Relaxed structures from a DFT study of interstitial F in Ga3AlAs4 (P-43m)

They can include metastable forms and reference structures, such as a clean host or a free molecule. Learned potentials proposed many of the starting structures, and made any amorphous part.

A periodic cell (Al6As24FGa18, charge -1), relaxed in r2SCAN with forces of up to 0.31 eV/Å left:
49
Lattice="-5.6712 -5.6712 5.6712 -5.6712 5.6712 5.6712 -5.6712 0 -11.3425" pbc="T T T"
As -9.931 -1.407 -7.067
As -7.091 1.416 -7.098
Ga -8.476 -2.865 -5.664
Al -11.354 0 -5.654
Ga -8.527 2.785 -5.668
Al -5.7 0.007 -5.648
As -4.246 1.413 -4.257
As -9.963 -4.223 -4.227
As -7.122 -1.376 -4.223
As -9.942 1.399 -4.236
Ga -11.338 2.874 -2.866
Ga -11.327 -2.78 -2.778
Ga -8.565 -0.022 -2.765
Ga -2.845 -0.002 -2.828
Ga -5.671 2.783 -2.815
As -12.788 1.449 -1.54
As -7.123 -4.222 -1.388
As -15.589 -1.391 -1.389
As -4.282 -1.398 -1.412
As -7.093 1.402 -1.387
As -9.942 4.272 -1.397
As -10.067 -1.287 -1.278
Ga -8.568 -2.779 -0.017
Al -5.678 0.005 0.031
Ga -8.478 2.871 0
Al -11.575 0.233 0.235
F -12.631 1.29 1.288
As -7.093 -1.425 1.427
As -1.424 -1.383 1.399
As -4.264 1.435 1.434
As -7.068 4.28 1.43
As -12.791 -1.537 1.452
As -9.806 1.449 1.452
Ga -5.667 -2.819 2.844
Ga -14.163 -0.001 2.814
Ga -2.85 0 2.842
Ga -11.352 2.811 2.806
Ga -8.465 0.004 2.864
Ga -5.666 2.861 2.863
As -7.101 -4.236 4.246
As -9.949 -1.397 4.251
As -7.078 1.437 4.288
Al -5.685 -5.625 5.68
Ga -8.529 -2.824 5.664
Al -11.366 0.039 5.671
Ga -8.521 2.867 5.668
As -7.099 -1.43 7.085
As -9.94 1.436 7.074
Ga -8.527 0.002 8.463

A periodic cell (Al6As24FGa18, charge +1), relaxed in r2SCAN with forces of up to 0.37 eV/Å left:
49
Lattice="-5.6712 -5.6712 5.6712 -5.6712 5.6712 5.6712 -5.6712 0 -11.3425" pbc="T T T"
As -9.927 -1.41 -7.055
As -7.129 1.415 -7.049
Ga -8.36 -2.673 -5.668
Al -11.344 0.017 -5.658
Al -5.613 0.073 -5.674
Ga -8.555 2.85 -5.649
As -6.982 -1.311 -4.21
As -9.938 1.419 -4.23
As -9.559 -3.808 -3.808
Ga -2.862 0.016 -2.853
Ga -14.202 0.013 -2.805
Ga -8.487 0.042 -2.824
Ga -11.35 2.832 -2.821
Ga -11.476 -2.726 -2.724
As -9.883 -1.39 -1.387
As -4.238 -1.414 -1.416
As -12.766 1.419 -1.378
As -7.087 1.443 -1.401
As -9.936 4.277 -1.413
As -6.992 -4.205 -1.316
Al -11.332 0.02 0.031
Al -5.679 -0.017 -0.027
Ga -8.52 2.849 0.001
Ga -8.461 -2.8 0.05
F -15.898 0.551 0.541
As -9.913 -4.195 1.422
As -12.782 -1.384 1.416
As -9.912 1.42 1.427
As -4.26 1.372 1.374
As -7.113 4.258 1.419
As -1.469 -1.456 1.454
As -7.061 -1.383 1.455
Ga -5.718 2.747 2.75
Ga -11.36 -2.812 2.841
Ga -5.658 -2.834 2.85
Ga -2.866 0.009 2.842
Ga -11.3 2.844 2.846
Ga -8.509 0.003 2.86
Ga -14.046 0.004 2.996
As -4.274 4.128 4.131
As -7.128 -4.228 4.228
As -9.931 -1.413 4.263
As -7.1 1.414 4.271
Al -5.9 5.391 5.406
Ga -8.53 -2.835 5.684
Al -11.31 -0.024 5.726
Ga -8.536 2.812 5.684
As -7.119 -1.379 7.084
As -9.932 1.411 7.12

A periodic cell (Al6As24FGa18, atomic moments summing to 0.5 μB), relaxed in r2SCAN with forces of up to 0.45 eV/Å left:
49
Lattice="-5.6712 -5.6712 5.6712 -5.6712 5.6712 5.6712 -5.6712 0 -11.3425" pbc="T T T"
As -9.924 -1.412 -7.066
As -7.104 1.419 -7.082
Al -11.339 0.008 -5.658
Al -5.616 0.075 -5.68
Ga -8.542 2.832 -5.672
Ga -8.414 -2.711 -5.645
As -6.992 -1.297 -4.233
As -9.937 1.426 -4.233
As -9.391 -3.648 -3.639
Ga -2.866 0.007 -2.87
Ga -5.667 -2.805 -2.807
Ga -14.19 -0.014 -2.802
Ga -8.505 0.024 -2.815
Ga -11.371 2.828 -2.825
Ga -11.404 -2.726 -2.725
As -4.249 -1.403 -1.412
As -12.785 1.427 -1.374
As -7.095 1.442 -1.404
As -9.943 4.267 -1.423
As -9.932 -1.319 -1.323
Ga -8.474 -2.79 0.018
Al -5.681 -0.007 -0.021
Ga -8.535 2.845 -0.001
Al -11.356 0.069 0.076
F -15.932 0.522 0.531
As -9.908 -4.195 1.408
As -12.791 -1.395 1.416
As -7.07 -1.39 1.445
As -4.244 1.373 1.363
As -7.105 4.241 1.411
As -9.926 1.451 1.465
Ga -5.712 2.726 2.741
Ga -11.364 -2.818 2.833
Ga -5.663 -2.835 2.847
Ga -2.852 -0.002 2.831
Ga -14.097 0.007 2.944
Ga -8.52 -0.002 2.856
As -4.276 4.095 4.11
As -7.125 -4.256 4.211
As -9.933 -1.421 4.266
As -7.102 1.401 4.267
As -12.673 1.435 4.355
Al -5.857 5.392 5.403
Ga -8.505 -2.84 5.67
Al -11.305 -0.016 5.732
Ga -8.547 2.806 5.675
As -7.094 -1.401 7.093
As -9.92 1.402 7.13
As -7.143 4.207 7.093

A periodic cell (Al6As24FGa18, charge +1), relaxed in r2SCAN with forces of up to 0.32 eV/Å left:
49
Lattice="-5.6712 -5.6712 5.6712 -5.6712 5.6712 5.6712 -5.6712 0 -11.3425" pbc="T T T"
As -9.921 -1.415 -7.076
As -7.076 1.418 -7.106
Ga -8.361 -2.713 -5.725
Al -11.328 0.008 -5.661
Al -5.635 0.05 -5.689
Ga -8.498 2.824 -5.666
F -10.856 -4.77 -4.855
As -12.729 -1.425 -4.253
As -9.904 1.409 -4.252
As -7.007 -1.347 -4.221
As -9.492 -3.834 -3.827
Ga -2.89 -0.011 -2.901
Ga -11.326 2.821 -2.855
Ga -5.627 -2.808 -2.808
Ga -14.16 -0.004 -2.839
Ga -8.474 0.039 -2.82
Ga -11.344 -2.669 -2.667
As -7.031 -4.213 -1.364
As -4.237 -1.402 -1.397
As -12.731 1.406 -1.414
As -7.062 1.44 -1.408
As -9.935 4.249 -1.411
As -9.867 -1.301 -1.308
Ga -8.463 -2.8 0.04
Al -5.663 0.006 -0.002
Ga -8.501 2.831 0.001
Al -11.326 0.068 0.079
As -9.925 -4.214 1.385
As -12.735 -1.421 1.411
As -7.047 -1.397 1.444
As -4.247 1.404 1.405
As -7.096 4.245 1.414
As -9.896 1.447 1.464
Ga -5.651 -2.852 2.838
Ga -11.316 -2.826 2.849
Ga -2.839 -0.005 2.818
Ga -5.673 2.805 2.808
Ga -8.485 -0.003 2.855
Ga -14.056 -0.07 2.95
As -7.167 -4.254 4.156
As -4.226 4.207 4.213
As -9.901 -1.413 4.268
As -7.074 1.411 4.263
Al -5.96 5.407 5.406
Ga -8.496 -2.854 5.678
Al -11.331 -0.029 5.694
Ga -8.555 2.768 5.666
As -9.942 1.375 7.106
As -7.165 4.158 7.098

A periodic cell (Al6As24FGa18, charge +1), relaxed in r2SCAN with forces of up to 0.31 eV/Å left:
49
Lattice="-5.6712 -5.6712 5.6712 -5.6712 5.6712 5.6712 -5.6712 0 -11.3425" pbc="T T T"
Ga -8.496 -0.039 -8.512
As -9.911 -1.454 -7.101
As -7.092 1.375 -7.105
As -9.908 4.225 -7.102
Ga -8.519 -2.882 -5.683
Al -5.671 -0.016 -5.677
Ga -8.557 2.742 -5.691
Al -11.302 -0.07 -5.636
As -9.926 -4.324 -4.309
As -7.106 -1.429 -4.278
As -4.253 1.39 -4.26
As -9.929 1.353 -4.241
As -12.734 4.235 -4.248
Ga -11.371 -2.947 -2.931
Ga -11.314 2.802 -2.853
Ga -5.667 2.812 -2.867
Ga -8.51 -0.028 -2.831
Ga -2.819 0.005 -2.841
Ga -5.77 -2.753 -2.746
As -9.938 -1.557 -1.548
As -4.215 -1.411 -1.389
As -12.755 1.397 -1.443
As -7.071 1.384 -1.416
As -9.926 4.244 -1.424
Al -11.571 -0.339 -0.26
Ga -8.384 2.938 -0.073
Ga -8.541 -2.858 -0.011
Al -5.663 -0.009 0.028
F -10.314 0.3 0.82
As -12.844 -1.528 1.406
As -7.109 -1.421 1.411
As -4.233 1.394 1.412
As -7.022 4.286 1.429
As -9.556 1.81 1.793
Ga -5.676 -2.851 2.822
Ga -14.193 -0.03 2.803
Ga -5.623 2.816 2.83
Ga -8.352 -0.004 2.986
As -7.084 -4.266 4.243
As -9.927 -1.413 4.225
As -12.773 1.383 4.251
As -6.974 1.428 4.344
Ga -8.52 -2.859 5.642
Al -5.675 5.626 5.632
Al -11.299 0.016 5.656
Ga -8.469 2.819 5.699
As -7.106 -1.461 7.068
As -9.912 1.417 7.083
Ga -8.509 -0.029 8.48

A periodic cell (Al6As24FGa18, charge +1), relaxed in r2SCAN with forces of up to 0.30 eV/Å left:
49
Lattice="-5.6712 -5.6712 5.6712 -5.6712 5.6712 5.6712 -5.6712 0 -11.3425" pbc="T T T"
Ga -8.457 -0.014 -8.463
As -9.895 -1.444 -7.088
As -7.078 1.443 -7.074
Ga -8.485 -2.85 -5.672
Al -5.698 0.037 -5.661
Ga -8.538 2.851 -5.721
Al -11.332 5.651 -5.656
As -9.927 -4.244 -4.267
As -7.068 -1.419 -4.253
As -10.002 1.446 -4.343
As -4.241 1.402 -4.254
Ga -8.65 -0.053 -2.987
Ga -11.378 2.838 -2.863
Ga -11.341 -2.837 -2.849
Ga -2.816 -0.013 -2.824
As -7.514 1.827 -1.85
As -12.77 1.419 -1.455
As -9.997 4.313 -1.457
As -4.157 -1.523 -1.429
As -9.919 -1.423 -1.415
F -6.372 0.663 -0.813
Al -11.344 0.035 -0.064
Ga -8.482 -2.856 -0.013
Ga -8.645 2.953 0.044
Al -5.375 -0.303 0.273
As -12.8 -1.349 1.33
As -9.94 1.394 1.409
As -7.079 4.246 1.401
As -7.087 -1.509 1.488
As -4.183 1.415 1.482
Ga -11.3 -2.713 2.69
Ga -14.193 0.022 2.817
Ga -8.505 -0.02 2.825
Ga -5.683 2.81 2.829
Ga -5.645 -2.905 2.886
Ga -11.342 2.818 2.852
As -12.757 1.394 4.246
As -7.064 1.361 4.225
As -4.282 4.26 4.224
As -7.078 -4.298 4.281
As -9.93 -1.43 4.252
Al -5.683 -0.054 5.63
Ga -8.495 -2.863 5.656
Al -11.337 -0.006 5.661
Ga -8.442 2.752 5.672
As -7.092 -1.431 7.077
As -9.919 1.395 7.079
As -7.096 4.249 7.076
Ga -8.513 -0.02 8.488

A periodic cell (Al6As24FGa18, charge -1), relaxed in r2SCAN with forces of up to 0.26 eV/Å left:
49
Lattice="-5.6712 -5.6712 5.6712 -5.6712 5.6712 5.6712 -5.6712 0 -11.3425" pbc="T T T"
Al -5.679 -0.019 -11.291
As -7.082 -1.42 -9.865
Ga -8.484 -0.019 -8.444
As -9.804 -1.486 -7.041
As -7.089 1.385 -7.004
As -9.933 4.243 -7.025
Ga -8.456 -2.891 -5.606
Al -5.679 -0.048 -5.612
Ga -8.571 2.76 -5.602
As -10.049 1.278 -4.308
As -9.929 -4.275 -4.193
As -7.087 -1.449 -4.18
As -4.264 1.388 -4.204
As -12.778 -1.476 -4.094
Ga -14.183 -0.02 -2.757
Ga -8.564 -0.009 -2.828
Ga -2.834 -0.025 -2.783
Ga -11.326 2.771 -2.831
Ga -5.692 2.816 -2.784
Ga -11.34 -2.87 -2.733
As -9.918 -1.443 -1.354
As -4.284 -1.409 -1.363
As -12.727 1.377 -1.363
As -7.13 1.396 -1.39
As -9.94 4.212 -1.381
Ga -8.508 -2.866 0.047
Al -5.716 -0.011 0.041
Al -11.345 -0.043 0.064
Ga -8.536 2.799 0.053
As -7.09 -1.451 1.442
As -7.106 4.246 1.439
As -12.793 -1.468 1.454
As -9.928 1.369 1.486
As -4.291 1.372 1.492
Ga -5.654 -2.839 2.91
Ga -14.186 -0.037 2.881
Ga -11.337 2.805 2.889
Ga -5.681 2.866 2.874
Ga -8.447 -0.03 2.954
As -7.102 -4.284 4.316
As -9.95 -1.458 4.316
As -12.769 1.39 4.294
As -7.127 1.56 4.302
F -6.946 -1.2 4.39
Al -5.899 -0.233 5.495
Al -11.348 -0.02 5.708
Ga -8.543 2.877 5.747
Ga -8.522 -2.873 5.773
As -9.925 1.384 7.132

A periodic cell (Al12As48FGa36, charge -1), relaxed in r2SCAN with forces of up to 0.20 eV/Å left:
97
Lattice="5.6712 11.3425 5.6712 5.6712 5.6712 -11.3425 -5.6712 11.3425 -5.6712" pbc="T T T"
As 1.384 18.426 -15.594
Ga 2.827 11.343 -14.168
Ga -0.008 14.185 -14.156
As 4.245 24.105 -12.75
As 4.244 12.743 -12.729
As 1.397 15.612 -12.743
As 4.255 18.416 -12.736
Ga 2.834 8.513 -11.321
Al 5.651 11.333 -11.312
Ga 2.82 14.183 -11.343
Al -0.022 17.036 -11.347
Al 5.67 17.012 -11.332
Ga 2.836 19.832 -11.341
Al 5.653 22.673 -11.335
As 4.225 9.937 -9.887
As 1.422 12.753 -9.931
As 7.088 12.76 -9.92
As -1.432 15.625 -9.939
As 4.251 15.592 -9.921
As 1.414 18.424 -9.919
As 7.09 18.433 -9.92
As 4.24 21.258 -9.917
As 7.051 24.083 -9.909
Ga -0.005 14.191 -8.559
Ga 2.831 5.684 -8.495
Ga 5.653 8.5 -8.506
Ga 5.673 14.176 -8.507
Ga 2.823 16.994 -8.497
Ga 8.505 17.013 -8.502
Ga 5.669 19.847 -8.5
Ga 2.829 22.68 -8.495
Ga 0.019 8.564 -8.442
Ga 2.774 11.324 -8.449
As -1.444 12.781 -7.215
As 4.223 7.119 -7.072
As 7.086 9.917 -7.087
As 4.268 12.75 -7.098
As 1.406 15.577 -7.082
As 7.082 15.602 -7.077
As 4.249 18.42 -7.091
As 9.914 18.434 -7.08
As 1.404 21.265 -7.081
As 7.081 21.266 -7.077
As 4.243 24.1 -7.077
As 1.295 10.049 -6.96
Ga 2.825 2.839 -5.664
Al -0.009 5.674 -5.663
Ga 2.772 8.557 -5.688
Al 5.672 11.332 -5.67
Ga -2.806 14.138 -5.675
Ga 2.889 14.191 -5.677
Ga 8.501 14.181 -5.658
Al 0 17.018 -5.667
Al 5.686 17.042 -5.655
Al 11.331 17.014 -5.665
Ga 2.834 19.84 -5.674
Al 5.662 22.683 -5.663
Al -0.238 11.571 -5.436
F -1.287 12.621 -4.389
As 1.423 7.077 -4.251
As 4.26 9.91 -4.258
As -1.413 15.618 -4.26
As 4.276 15.622 -4.252
As 4.252 21.25 -4.26
As -1.449 9.796 -4.224
As 1.543 12.784 -4.235
As 7.082 12.754 -4.248
As 9.916 15.601 -4.243
As 1.417 18.431 -4.247
As 7.08 18.462 -4.22
Ga -2.819 11.324 -2.862
Ga 0.003 14.14 -2.87
Ga 2.816 22.679 -2.88
Ga -0.005 2.851 -2.815
Ga 2.815 5.661 -2.817
Ga -0.003 8.457 -2.817
Ga 5.666 8.496 -2.836
Ga 2.877 11.338 -2.825
Ga 5.668 14.18 -2.832
Ga -2.831 17.009 -2.837
Ga 2.829 17.004 -2.824
Ga 0.005 19.852 -2.819
As 1.4 4.259 -1.384
As 4.248 7.085 -1.412
As 1.411 9.929 -1.427
As 4.262 12.765 -1.395
As 1.395 15.598 -1.411
As 7.081 15.601 -1.411
As 4.253 18.422 -1.424
As 1.425 21.271 -1.405
Ga 2.825 8.509 -0.004
Al 5.661 11.341 0.01
Ga 2.826 14.195 0.001
Ga 2.813 19.796 0.006
As 4.25 9.917 1.424
As 7.058 12.768 1.412
As 4.248 15.602 1.426

A periodic cell (Al12As48FGa36, charge +1), relaxed in r2SCAN with forces of up to 0.12 eV/Å left:
97
Lattice="5.6712 11.3425 5.6712 5.6712 5.6712 -11.3425 -5.6712 11.3425 -5.6712" pbc="T T T"
As 1.788 18.861 -15.169
Ga 0.014 14.179 -14.179
Ga 2.973 17.013 -14.012
As 4.257 24.108 -12.753
As 4.247 12.772 -12.748
As 1.412 15.618 -12.747
Al 0.009 11.358 -11.338
Al 5.675 11.367 -11.333
Ga 2.837 14.192 -11.326
Al 0.009 17.031 -11.319
Ga 2.864 19.853 -11.294
As 4.231 9.951 -9.939
As 1.411 12.773 -9.918
As -1.422 15.614 -9.922
As 4.271 15.602 -9.921
As 1.427 18.44 -9.906
As 4.27 21.287 -9.904
As 7.091 24.102 -9.92
Ga -0.005 8.529 -8.492
Ga 2.818 11.358 -8.494
Ga -0.018 14.178 -8.508
Ga 5.672 14.178 -8.499
Ga 2.853 17.014 -8.503
Ga 5.684 19.853 -8.496
Ga 2.849 22.7 -8.491
Ga 5.549 8.602 -8.407
As 4.224 7.074 -7.061
As 1.406 9.945 -7.07
As 7.133 9.937 -7.068
As -1.444 12.761 -7.067
As 4.258 12.757 -7.086
As 1.434 15.576 -7.109
As 7.088 15.596 -7.085
As 4.262 18.441 -7.086
As 9.892 18.447 -7.107
As 1.43 21.282 -7.082
As 7.092 21.279 -7.08
As 4.264 24.122 -7.076
Ga 2.837 2.851 -5.668
Al 0.004 5.678 -5.664
Ga 2.815 8.52 -5.651
Al 5.665 11.344 -5.663
Al -0.003 11.367 -5.654
Ga 2.849 14.184 -5.665
Ga 8.476 14.154 -5.668
Ga -2.696 14.347 -5.674
Al 0.063 17.035 -5.72
Al 5.669 17.015 -5.675
Ga 8.479 19.845 -5.657
Ga 2.863 19.878 -5.672
F -4.558 11.888 -5.125
As 4.257 9.927 -4.254
As -1.447 9.957 -4.26
As 4.266 15.604 -4.25
As 1.468 18.407 -4.304
As 1.402 7.1 -4.241
As 7.081 12.742 -4.247
As 1.43 12.768 -4.247
As 9.88 15.566 -4.234
As -1.306 15.694 -4.214
As 7.063 18.439 -4.247
As 4.268 21.297 -4.246
Ga -0.021 19.757 -2.939
Ga 0.018 2.83 -2.831
Ga -2.829 5.675 -2.827
Ga 2.834 5.686 -2.832
Ga -0.026 8.523 -2.837
Ga 5.68 8.523 -2.829
Ga 2.849 11.35 -2.83
Ga 0.066 14.205 -2.81
Ga 5.671 14.176 -2.836
Ga 2.862 17.026 -2.828
Ga 8.475 17.025 -2.839
Ga 2.808 22.685 -2.84
As 1.393 21.144 -1.55
As 1.414 4.269 -1.398
As 4.268 7.091 -1.424
As 1.418 9.927 -1.433
As 4.262 12.764 -1.409
As 1.456 15.625 -1.389
As 7.08 15.599 -1.414
As 4.264 18.447 -1.401
As -1.309 12.805 -1.324
Ga 2.834 8.504 -0.025
Al 0.062 11.329 0.043
Al 5.671 11.34 0
Ga 2.86 14.184 0.019
Al 0.004 17.02 0.005
Ga 2.805 19.853 -0.008
As 1.424 7.1 1.419
As 4.245 9.914 1.396
As 1.441 12.771 1.436
As 7.086 12.765 1.408
As 4.273 15.606 1.435
Ga 2.851 5.704 2.838
Ga 2.829 11.329 2.824
Al 5.455 11.066 5.405

A periodic cell (Al12As48FGa36, atomic moments summing to 0.5 μB), relaxed in r2SCAN with forces of up to 0.18 eV/Å left:
97
Lattice="5.6712 11.3425 5.6712 5.6712 5.6712 -11.3425 -5.6712 11.3425 -5.6712" pbc="T T T"
As 1.947 19.033 -14.999
Ga 0.01 14.182 -14.185
Ga 2.839 22.687 -14.17
Ga 2.935 17.034 -14.064
As 4.253 12.769 -12.751
As 1.419 15.613 -12.76
Al 0.022 11.352 -11.345
Ga -2.829 14.187 -11.338
Ga 2.835 14.19 -11.338
Al 0.01 17.024 -11.334
Ga 2.855 19.867 -11.32
As 4.248 9.939 -9.931
As 1.421 12.766 -9.923
As -1.417 15.61 -9.924
As 4.272 15.597 -9.927
As 1.427 18.44 -9.921
As 4.271 21.286 -9.908
Ga 0.003 8.519 -8.499
Ga 2.83 11.349 -8.5
Ga -0.021 14.163 -8.513
Ga 5.667 14.168 -8.502
Ga 2.848 17.009 -8.517
Ga 5.688 19.855 -8.499
Ga 2.849 22.695 -8.49
Ga 5.614 8.616 -8.396
As 4.244 7.084 -7.075
As 1.411 9.94 -7.076
As -1.445 12.752 -7.077
As 4.25 12.762 -7.077
As 1.424 15.578 -7.12
As 7.085 15.588 -7.091
As 4.266 18.431 -7.097
As 1.428 21.273 -7.083
As 7.106 21.27 -7.081
As 4.268 24.114 -7.077
As 7.09 10.007 -6.998
Al 0.011 5.68 -5.658
Ga 2.825 8.511 -5.664
Al -0.01 11.356 -5.662
Ga 8.476 14.148 -5.669
Ga 2.832 14.185 -5.671
Ga -2.736 14.289 -5.656
Al 0.064 17.034 -5.719
Al 5.671 17.009 -5.678
Ga 8.508 19.834 -5.661
Ga 2.874 19.872 -5.678
Al 5.654 11.39 -5.611
F -4.55 11.832 -5.155
As -1.451 9.948 -4.264
As 1.416 12.767 -4.251
As 4.263 15.598 -4.254
As 9.884 15.556 -4.256
As 1.479 18.401 -4.318
As 7.074 18.431 -4.254
As 4.28 21.291 -4.256
As 1.41 7.101 -4.242
As 4.243 9.932 -4.247
As 7.08 12.771 -4.212
As -1.311 15.693 -4.24
Ga -0.024 19.735 -2.958
Ga 0.015 2.823 -2.828
Ga -2.826 5.676 -2.832
Ga 2.831 5.676 -2.832
Ga -0.028 8.522 -2.847
Ga 5.676 8.519 -2.839
Ga 2.83 11.348 -2.828
Ga 0.031 14.199 -2.816
Ga 5.674 14.2 -2.813
Ga 2.861 17.019 -2.831
Ga 8.502 17.023 -2.846
Ga 2.811 22.668 -2.842
As 1.394 21.108 -1.584
As 1.419 4.255 -1.402
As 4.269 7.088 -1.429
As 1.405 9.925 -1.426
As 4.257 12.763 -1.413
As 1.444 15.617 -1.401
As 7.096 15.615 -1.404
As -1.42 18.426 -1.421
As 4.27 18.437 -1.406
As -1.314 12.782 -1.319
Al 0.006 5.682 0.005
Ga 2.827 8.495 -0.031
Al 5.668 11.336 -0.004
Ga 2.857 14.187 0.012
Al 0.004 17.021 -0.001
Ga 2.809 19.851 -0.021
Al 0.063 11.34 0.052
As 1.422 7.091 1.419
As 4.241 9.905 1.388
As 1.451 12.773 1.44
As 7.088 12.756 1.406
As 4.273 15.602 1.431
As 1.421 18.43 1.417
Ga 2.834 11.327 2.825
As 4.233 12.751 4.231
Al 5.511 11.059 5.407

A periodic cell (Al12As48FGa36, charge -1), relaxed in r2SCAN with forces of up to 0.25 eV/Å left:
97
Lattice="5.6712 11.3425 5.6712 5.6712 5.6712 -11.3425 -5.6712 11.3425 -5.6712" pbc="T T T"
As 1.412 18.428 -15.596
Ga 0.015 14.168 -14.178
Ga 2.841 17.023 -14.162
Ga 2.827 11.343 -14.129
As 1.421 15.598 -12.752
As 4.266 12.767 -12.743
As 4.259 18.432 -12.742
Ga 2.827 8.498 -11.322
Al 5.674 11.335 -11.333
Ga -2.783 14.163 -11.33
Ga 2.841 14.174 -11.33
Al 0.003 17.009 -11.334
Al 5.669 16.986 -11.342
Ga 2.841 19.848 -11.327
Al 5.671 22.674 -11.335
As 4.253 9.928 -9.916
As 1.413 12.755 -9.925
As -1.409 15.608 -9.905
As 4.249 15.593 -9.912
As 1.414 18.433 -9.917
As 7.071 18.405 -9.926
As 4.256 21.267 -9.909
Ga 2.884 5.67 -8.507
Ga 5.681 8.508 -8.496
Ga 0.004 8.569 -8.512
Ga -2.839 11.359 -8.504
Ga 2.845 11.351 -8.492
Ga 0.005 14.18 -8.498
Ga 5.68 14.175 -8.494
Ga 2.838 17.016 -8.492
Ga 8.504 17.007 -8.502
Ga 5.671 19.83 -8.501
Ga 2.832 22.681 -8.503
As 4.271 7.1 -7.076
As 1.433 9.945 -7.072
As 7.097 9.927 -7.085
As -1.411 12.764 -7.075
As 4.267 12.759 -7.077
As 1.414 15.6 -7.08
As 7.095 15.598 -7.079
As 4.255 18.432 -7.073
As 9.915 18.419 -7.062
As 1.414 21.268 -7.085
As 7.074 21.257 -7.067
As 4.277 24.088 -7.093
Ga -2.85 8.572 -5.658
Al 5.669 11.318 -5.662
Al 0.011 11.352 -5.652
Ga -2.832 14.183 -5.657
Ga 2.846 14.186 -5.666
Ga 8.505 14.162 -5.663
Al -0.006 17.022 -5.669
Al 5.672 17.006 -5.663
Al 11.338 17.007 -5.67
Ga 2.819 19.837 -5.66
Al 5.668 22.677 -5.669
Ga 2.785 8.448 -5.641
As 1.294 6.97 -4.374
As 4.23 9.903 -4.26
As 7.08 12.742 -4.26
As 4.261 15.598 -4.268
As 9.942 15.587 -4.262
As 4.236 21.291 -4.268
As -1.409 9.947 -4.231
As 1.428 12.771 -4.237
As -1.413 15.601 -4.248
As 1.416 18.413 -4.246
As 7.081 18.43 -4.23
Ga 2.78 5.699 -2.881
Ga 0.025 8.45 -2.884
Ga 0.002 2.822 -2.788
Ga 5.659 8.504 -2.827
Ga 2.85 11.336 -2.816
Ga 0.004 14.188 -2.815
Ga 5.696 14.2 -2.808
Ga -2.827 17.017 -2.826
Ga 2.9 17.019 -2.766
Ga 0.004 19.84 -2.844
As 1.427 4.26 -1.406
As 4.234 7.075 -1.43
As 1.406 9.905 -1.437
As 4.257 12.752 -1.402
As 1.403 15.598 -1.399
As 7.219 15.569 -1.431
As -1.406 18.435 -1.408
As 4.242 18.591 -1.418
As 1.399 21.292 -1.43
F 4.395 15.806 -1.319
Al 5.441 16.787 -0.23
Ga 2.837 8.505 -0.007
Al 5.665 11.337 0.001
Ga 2.841 14.183 0.043
As 1.42 7.09 1.419
As 4.25 9.925 1.419
As 7.081 12.773 1.412
As 1.431 18.43 1.411
As 4.228 15.571 1.538

A periodic cell (Al12As48FGa36, charge +1), relaxed in r2SCAN with forces of up to 0.16 eV/Å left:
97
Lattice="5.6712 11.3425 5.6712 5.6712 5.6712 -11.3425 -5.6712 11.3425 -5.6712" pbc="T T T"
F 0.472 17.905 -16.205
Ga 2.842 11.341 -14.169
As 1.403 15.6 -12.77
Al 0.006 11.342 -11.344
Ga 2.835 14.172 -11.346
Al 0.007 17.023 -11.338
Al 5.675 17.01 -11.333
Ga 2.846 19.873 -11.297
As 7.054 18.453 -9.953
As 4.269 9.911 -9.935
As 1.418 12.758 -9.933
As -1.413 15.605 -9.93
As 4.238 15.607 -9.937
As 1.416 18.439 -9.928
As 4.265 21.292 -9.902
Ga -0.003 8.517 -8.506
Ga 2.841 11.337 -8.514
Ga 0.011 14.183 -8.516
Ga 5.648 14.175 -8.518
Ga 2.839 17.025 -8.507
Ga 5.676 19.855 -8.492
Ga 2.833 22.698 -8.492
Ga 5.668 25.505 -8.525
Ga 5.664 8.672 -8.341
As 4.27 7.088 -7.101
As 1.418 9.933 -7.094
As -1.409 12.757 -7.093
As 4.246 12.761 -7.09
As 1.421 15.604 -7.096
As 7.063 15.589 -7.107
As 4.257 18.437 -7.084
As 1.413 21.275 -7.091
As 7.101 21.271 -7.08
As 4.261 24.113 -7.08
As 7.128 10.042 -6.983
Al 11.044 16.75 -5.942
Ga 2.839 2.847 -5.676
Al -0.002 5.675 -5.664
Ga 2.833 8.503 -5.676
Al 0.012 11.348 -5.669
Ga 8.433 14.121 -5.685
Ga 2.836 14.185 -5.673
Ga -2.707 14.299 -5.723
Al 0.036 17.047 -5.693
Al 5.666 17.008 -5.677
Ga 8.506 19.819 -5.677
Ga 2.845 19.866 -5.676
Al 5.631 11.385 -5.611
As 1.416 7.09 -4.26
As -1.408 9.921 -4.266
As 1.417 12.768 -4.261
As 9.836 15.515 -4.262
As 4.25 15.609 -4.255
As 1.435 18.442 -4.271
As 7.073 18.437 -4.262
As 4.257 21.284 -4.255
As 4.236 9.921 -4.247
As 7.049 12.765 -4.215
As -1.356 15.669 -4.223
As -3.838 13.168 -3.849
Ga 8.496 17.023 -2.858
Ga -0.008 19.828 -2.875
Ga 2.827 22.702 -2.855
Ga 2.837 5.669 -2.842
Ga 0.014 8.502 -2.831
Ga 5.67 8.51 -2.837
Ga 2.834 11.353 -2.832
Ga 0.043 14.196 -2.828
Ga 5.662 14.207 -2.813
Ga 2.844 17.029 -2.834
Ga -2.719 11.28 -2.732
As 1.428 21.235 -1.464
As 1.403 4.246 -1.423
As -1.409 7.093 -1.416
As 4.253 7.089 -1.424
As 1.412 9.941 -1.422
As -1.376 12.81 -1.378
As 4.255 12.768 -1.413
As 1.435 15.618 -1.408
As 7.093 15.623 -1.41
As -1.407 18.442 -1.408
As 4.263 18.443 -1.412
Al 0.006 5.671 0.003
Ga 2.83 8.502 -0.018
Al 5.664 11.339 -0.007
Ga 2.842 14.179 0.006
Al 0.004 17.013 0.005
Ga 2.827 19.835 0.006
As 1.407 7.098 1.407
As 4.239 9.923 1.395
As 7.085 12.765 1.394
As 4.255 15.604 1.422
As 1.421 18.425 1.418
Ga 2.842 5.719 2.842
Ga 2.759 11.321 2.759
Ga 5.667 14.154 2.815
As 4.158 12.744 4.144
